r2SCAN meta-GGA predicts that an In atom (bonded to 5 O; 3.84 Å from the defect) at an O vacancy (charge +2; the missing O was bonded to 3 In; nearest metals In at 2.3 Å, In at 2.4 Å, In at 3.0 Å, Ga at 3.5 Å and In at 3.6 Å) in low-density a-InGaZnO4 model with ρ = 5.53 g·cm⁻³ (remark: not checked against measurements; a learned potential made the glass; includes a lasting rearrangement of the glass; without the cell's charged background, about 0.2 eV higher per unit of positive charge; with the core hole its sign may differ) has an initial-state In 1s binding-energy shift (relative to its element's mean in the defect-free film) of -0.06 eV and an initial-state In 1s binding-energy shift (relative to the same atom without the defect) of -0.09 eV.